{"compound": "trigonal MgCdZnTe3", "space_group": "P3m1, no. 156", "system": "(0001) biaxial strain, ε = -0.5%", "method": "DFT-PBE", "mean electron effective mass [m_e]": 0.10}
{"compound": "monoclinic ordered Si0.5Ge0.5", "space_group": "C2/c, no. 15", "system": "at a pressure of 2 GPa", "method": "GFN1-xTB (tight binding)", "remark": "doubtful: the gap is so narrow that the bands may be inverted", "mean electron effective mass [m_e]": 0.30}
{"compound": "trigonal ordered MgSe0.25Te0.75", "space_group": "P3m1, no. 156", "method": "WC", "mean electron effective mass [m_e]": 0.19}
{"compound": "KTlAl2H8", "space_group": "Cmmm", "method": "vdW-DF-cx", "mean electron effective mass [m_e]": 0.34}
{"compound": "Na2CO3", "space_group": "C2/m", "system": "+1.2% biaxial strain in the (100) plane", "method": "revPBE+D3(BJ)", "mean electron effective mass [m_e]": 0.64}
{"compound": "orthorhombic CSi3O8", "space_group": "Cmmm, no. 65", "method": "DFT-PBEsol", "mean electron effective mass [m_e]": 0.53}
{"compound": "Sn2Ge2P2IBr", "system": "sheet, -1.5% biaxial strain in its plane", "method": "DFT-PBE", "mean electron effective mass [m_e]": 0.23}
{"compound": "rhombohedral ZrSiC2", "space_group": "R3m, no. 160", "method": "DFT-PBE", "mean electron effective mass [m_e]": 0.48}
{"compound": "CaC2-type barium peroxide", "method": "GLLB-SC", "mean electron effective mass [m_e]": 0.57}
{"compound": "BaSnS2", "space_group": "R-3m", "method": "DFT (LDA)", "mean electron effective mass [m_e]": 0.26}
{"compound": "CsCl-type sodium fluoride", "method": "PW91", "mean electron effective mass [m_e]": 0.54}
{"compound": "orthorhombic BaPbZr2O6", "space_group": "Pmm2, no. 25", "system": "(100) biaxial strain, ε = +3%", "method": "DFT-PBEsol", "mean electron effective mass [m_e]": 0.71}